Calculated properties

* InAs/In0.75Ga0.25As on InAs(001): HSE06 + spin-orbit coupling conduction band offset of the second layer with respect to the first layer 0.002 eV, valence band offset of the first layer with respect to the second layer -0.077 eV, theoretical Eg(first layer) 0.300 eV, theoretical Eg(second layer) 0.226 eV
* Ga0.5625In0.4375Sb/InSb interface, coherently strained to (001)-oriented In0.6875Al0.3125Sb: HSE06 + spin-orbit coupling (remark: a layer has next to no gap) conduction band offset of the second layer with respect to the first layer 0.097 eV, valence band offset of the first layer with respect to the second layer 0.004 eV, theoretical Eg(first layer) 0.006 eV, theoretical Eg(second layer) 0.107 eV
* In0.4375Al0.5625P0.1875Sb0.8125/InAs interface, coherently strained to (001)-oriented InAs: HSE06 + spin-orbit coupling conduction band offset of the second layer with respect to the first layer -1.285 eV, valence band offset of the first layer with respect to the second layer 0.372 eV, theoretical Eg(first layer) 1.213 eV, theoretical Eg(second layer) 0.300 eV
* In0.1875Al0.8125As0.75P0.25/In0.0625Al0.6875Ga0.25As interface, coherently strained to (001)-oriented GaAs: HSE06 + spin-orbit coupling conduction band offset of the second layer with respect to the first layer 0.138 eV, valence band offset of the first layer with respect to the second layer -0.169 eV, theoretical Eg(first layer) 1.951 eV, theoretical Eg(second layer) 1.920 eV
* PbHfO3/Ba0.5Sr0.5Sn0.5Ti0.5O3 interface, coherently strained to (001)-oriented PbHfO3: a dielectric-dependent hybrid + spin-orbit coupling (remark: this method failed a lab check: barrier for electrons) conduction band offset of the second layer with respect to the first layer 0.448 eV
* Ga0.625In0.375As/Ga0.4375In0.5625As interface, coherently strained to (110)-oriented InP: HSE06 + spin-orbit coupling conduction band offset of the second layer with respect to the first layer 0.003 eV, valence band offset of the first layer with respect to the second layer 0.030 eV, theoretical Eg(first layer) 0.575 eV, theoretical Eg(second layer) 0.608 eV
* In0.125Ga0.875P0.9375Sb0.0625/Ge on GaAs(110): HSE06 + spin-orbit coupling (remark: this method failed a lab check: barrier for electrons) conduction band offset of the second layer with respect to the first layer -0.253 eV
* In0.5Al0.375Ga0.125As0.4375Sb0.5625/InAs interface, coherently strained to (001)-oriented GaSb: HSE06 + spin-orbit coupling conduction band offset of the second layer with respect to the first layer -0.768 eV, valence band offset of the first layer with respect to the second layer 0.222 eV, theoretical Eg(first layer) 0.808 eV, theoretical Eg(second layer) 0.263 eV
* Al0.3125Ga0.6875N/In0.125Al0.875N on GaN(0001): HSE06 + spin-orbit coupling conduction band offset of the second layer with respect to the first layer 0.301 eV, theoretical Eg(first layer) 3.795 eV, theoretical Eg(second layer) 4.338 eV
* Zn0.875Cd0.125Se/ZnS0.5625Te0.4375 on ZnSe(001): HSE06 + spin-orbit coupling conduction band offset of the second layer with respect to the first layer 0.474 eV, valence band offset of the first layer with respect to the second layer -0.415 eV, theoretical Eg(first layer) 2.139 eV, theoretical Eg(second layer) 2.198 eV
* InP/Zn0.5625Mg0.4375S0.4375Te0.5625 interface, coherently strained to (110)-oriented InP: HSE06 + spin-orbit coupling (remark: this method failed a lab check: barrier for electrons) conduction band offset of the second layer with respect to the first layer 0.708 eV
* GaSb0.8125As0.1875/InAs interface, coherently strained to (001)-oriented InAs: HSE06 + spin-orbit coupling conduction band offset of the second layer with respect to the first layer -0.649 eV, valence band offset of the first layer with respect to the second layer 0.527 eV, theoretical Eg(first layer) 0.422 eV, theoretical Eg(second layer) 0.300 eV
* Ga0.5In0.5As/Al0.875In0.125As interface, coherently strained to (001)-oriented In0.25Ga0.75As: HSE06 + spin-orbit coupling conduction band offset of the second layer with respect to the first layer 0.626 eV, valence band offset of the first layer with respect to the second layer 0.527 eV, theoretical Eg(first layer) 0.731 eV, theoretical Eg(second layer) 1.884 eV
* β-Ga1.25Al0.75O3/β-Ga1.75Al0.25O3 interface, coherently strained to (−201)-oriented β-Ga1.25Al0.75O3: a dielectric-dependent hybrid + spin-orbit coupling conduction band offset of the second layer with respect to the first layer -0.410 eV, theoretical Eg(first layer) 5.946 eV, theoretical Eg(second layer) 5.419 eV
* ZnSe/Mg0.3125Zn0.6875Se interface, coherently strained to (001)-oriented GaAs: HSE06 + spin-orbit coupling conduction band offset of the second layer with respect to the first layer 0.037 eV, valence band offset of the first layer with respect to the second layer 0.236 eV, theoretical Eg(first layer) 2.318 eV, theoretical Eg(second layer) 2.591 eV
* GaAs0.5P0.5/AlAs0.375P0.625 on AlAs0.375P0.625(001): HSE06 + spin-orbit coupling conduction band offset of the second layer with respect to the first layer -0.579 eV, valence band offset of the first layer with respect to the second layer 0.647 eV, theoretical Eg(first layer) 2.010 eV, theoretical Eg(second layer) 2.078 eV